First-principles data

formula	space group	system	method	remark	result
β-Si3N4	P63/m	Ta on Si's site, net spin 0 μB at charge -1 and 1 μB at charge -2	r2SCAN	the spin is unsure; such barriers missed their lab check, and real ones can be far lower	Eb,n (classical, CC diagram, q = -1 before capture) 0.02 eV; nonradiative electron capture barrier in the Marcus approximation, charge state -1 before capture 0.02 eV
(2×1)-reconstructed Si(100) with OH/H-capped dimers (one of each per dimer), every OH on the same side of the row	-	etch step (*Si)2(*SiH)Si(OH) + HF(g) → (*Si)2SiF(OH) + *SiH2 (HF breaking the Si-Si dimer bond), 1.18 nm² slab cell	r²SCAN+rVV10	not checked against measurements	adsorption energy before reaction (negative if bound) -0.73 eV; energy of reaction, separated reactants to product -1.52 eV